We ran r²SCAN+rVV10 on a neutral Fe vacancy (site 3 of 3) in Ti4Fe3Pd (space group P4/mmm) (32-atom cell, from the pure elements) (remark: doubtful: it includes the strain energy of another functional's geometry) and found that its energy of formation is 1.48 eV.
When SrSn2Te3 (space group Pmc21) is calculated with r2SCAN meta-GGA, the unit-cell parameter a is 4.353 angstrom, the b-axis lattice constant is 11.89 angstrom and the unit-cell edge length c is 7.980 angstrom.
When ordered Si₀.₅Ge₀.₅(0 0 1) surface (space group Fmmm) (14.6 Å film, hydrogen-capped) is calculated with r2SCAN meta-GGA, the ionisation energy is 4.39 eV.
When CoFePdNi (space group P2/m) is calculated with HSE06 hybrid DFT, the calculated band-gap energy is 0.00 eV.